Computed values

formula, space group, theory, lowest optical phonon at the zone centre (negative if imaginary) [cm⁻¹]
Al2 As1 Sb1, #160, PET-MAD-S 1.6 (machine-learned potential), 46.81